Simulation summary

hydroxylated α-cristobalite SiO₂(101) (single silanols, 4.9 OH/nm²), Cl atom (in Cl2OV; bonded to V; one of 2 alike) of the adsorbed product of the step O-H* + VOCl3 → O-VOCl2* + HCl, coverage 0.61 per nm² by r2SCAN+rVV10 (remark: the product may have lower forms) → chlorine–vanadium bond length 2.14 Å, height above the topmost non-hydrogen atom of the adsorbate-free surface 3.1 Å